{"compound": "Na2ScTiO4", "space_group": "P2/m", "system": "+2.4% biaxial strain in the (001) plane, other dimensions held", "method": "PBEsol", "magnetic moment per atom [μB/atom]": 0.12}
{"compound": "RaCrS2", "space_group": "P4/nmm", "method": "LDA", "magnetic moment per atom [μB/atom]": 0.97}
{"compound": "intermetallic Pt3Mn4", "space_group": "R3", "method": "HSE06", "remark": "not the ground state", "magnetic moment per atom [μB/atom]": 2.59}
{"compound": "Co2Pt4AuNi", "space_group": "P4mm", "method": "HSE12", "magnetic moment per atom [μB/atom]": 0.86}
{"compound": "barium iron tantalum oxide Ba2FeTaO6", "space_group": "P4/mmm", "system": "-0.8% biaxial strain in the (001) plane", "method": "BLYP", "remark": "not the ground state", "magnetic moment per atom [μB/atom]": 0.42}
{"compound": "intermetallic Fe2CoMn3", "space_group": "P2/m", "system": "on the lattice of Fe2CoPt3", "method": "r2SCAN", "magnetic moment per atom [μB/atom]": 3.17}
{"compound": "intermetallic FeAl", "space_group": "Pm-3m", "system": "+1.6% biaxial strain in the (111) plane", "method": "r2SCAN", "remark": "doubtful: the cell's symmetry or starting geometry may have kept it from a lower structure", "magnetic moment per atom [μB/atom]": 1.09}
{"compound": "TaV5O12", "space_group": "C2/m", "method": "r2SCAN", "magnetic moment per atom [μB/atom]": 0.33}
{"compound": "La2NiPtO6", "space_group": "C2/m", "system": "spins up-up-down", "method": "HLE16", "magnetic moment per atom [μB/atom]": 0.07}
{"compound": "CrTa2CN2", "space_group": "I4/mmm", "method": "PBEsol", "magnetic moment per atom [μB/atom]": 0.29}
{"compound": "intermetallic Co4Fe3Pd", "space_group": "P-6m2", "method": "LDA", "magnetic moment per atom [μB/atom]": 1.62}
{"compound": "Ti4TaCrC4", "space_group": "P3m1", "method": "HSE06", "magnetic moment per atom [μB/atom]": 0.27}
{"compound": "intermetallic FeRhPd2", "space_group": "P4/mmm", "system": "spins up-up-down", "method": "PBEsol", "magnetic moment per atom [μB/atom]": 0.35}
{"compound": "titanium vanadium sulfide TiV2S6", "space_group": "P-31m", "method": "r2SCAN+rVV10", "magnetic moment per atom [μB/atom]": 0.23}
{"compound": "barium uranium manganese sulfide Ba2UMnS6", "space_group": "Fm-3m", "method": "r2SCAN", "magnetic moment per atom [μB/atom]": 0.50}
{"compound": "manganese aluminum oxide Mn6Al2O", "space_group": "P-3m1", "method": "HSE06", "magnetic moment per atom [μB/atom]": 2.57}